{"compound": "amorphous InGaZnO4 of low density (5.24 g/cm³)", "system": "O atom (bonded to 1 In and 2 Ga; 3.04 Å from the defect) at interstitial H (charge -1; as a hydroxyl; nearest metals Ga at 2.3 Å, Zn at 2.6 Å, Ga at 2.7 Å, Ga at 3.0 Å and In at 3.6 Å)", "method": "HSE06 on r2SCAN geometries", "remark": "such values missed their lab check; a learned potential made the glass; metals trap two of the electrons, and in HSE06 such forms are almost never as stable as charge +1", "¹⁷O quadrupole coupling constant (C_Q) [MHz]": 5.30}